Simulation summary

[r2SCAN+rVV10] RbZrCl5 in C2/m: static dielectric constant ε0 = 23.4
[r2SCAN+rVV10] K2AgInP2 in Ibam: formation energy per atom = -0.42 eV/atom